Computed values

Within r²SCAN, a (10-14)-oriented surface of N1 O1 Zr3 [R-3] is found to have a work function Φ of 2.86 eV.
K1 Mg1 P1 [P4/nmm] was studied in GW (G₀W₀@r²SCAN), where its calculated E_g equals 2.93 eV.
A (0001)-oriented surface of N2 Sc1 Ta1 [P63/mmc] was studied in r²SCAN, where its work function Φ equals 3.47 eV.
Within r²SCAN+rVV10, a neutral Mg vacancy in Mg3Se2S [Immm] is found to have a total magnetic moment change ΔM upon vacancy formation of 0.00 μB.
In2 Mg1 Se4 [I-4] was studied in r²SCAN+rVV10, where its total magnetic moment per atom equals 0.00 μ_B/atom.
Within r²SCAN, the (010) surface of ZrTiSi3Se [Cmcm] is found to have a surface energy of 0.11 J/m².
A (1 1 1)-oriented surface of As4 Cr1 In2 Sn1 [I-42m] was studied in r²SCAN+rVV10, where its surface energy equals 0.75 J/m².
Within r²SCAN, C40 Si39 Ti1 [Pm] is found to have a formation enthalpy of -0.29 eV atom⁻¹.
Within an optimally tuned hybrid (PBE-based), Cu1 Mg23 Mo7 N32 Re1 [P1] is found to have a tuned short-range Fock exchange fraction α of 21.5 % and a second central moment of the Wannier function used in the tuning procedure of 4.91 Å².
Ag3MgAlSiO6 [P-6c2] was studied in r²SCAN, where its rigidity modulus equals 62 GPa and its Young's modulus (Y) equals 164 GPa.
A neutral nickel vacancy in Ni7 Pt4 [P-1] was studied in r²SCAN, where its total magnetic moment change ΔM upon vacancy formation equals -0.67 μB.
Within r²SCAN, N12 Re5 Ta1 Ti2 [Amm2] is found to have a formation enthalpy of -0.65 eV atom⁻¹.
Hf1 Pt5 Sc1 [P4/mmm] was studied in r²SCAN, where its mass density equals 16.16 g cm⁻³, its crystal binding energy relative to isolated atoms equals 6.50 eV atom⁻¹ and its N(E_F) equals 0.487 per eV per atom.
Within r²SCAN, Cs2 Ge3 K2 O15 Si1 Ta2 [P1] is found to have a formation enthalpy of -2.42 eV atom⁻¹.
Within HSE06 with spin-orbit coupling, B3 Be12 C9 Ge1 N3 Si8 [P63cm] is found to have a minimum direct gap minus fundamental gap from HSE06 with spin-orbit coupling of 0.45 eV and a decrease in the HSE06 bandgap on including SOC of 0.02 eV.
Within r²SCAN+rVV10, Ga3 Ge1 Se3 [R3m] is found to have a mass density of 5.12 g cm⁻³, a decomposition energy ΔE_d (compound minus competing phases) of 156 meV/atom and a crystal binding energy relative to isolated atoms of 3.46 eV atom⁻¹.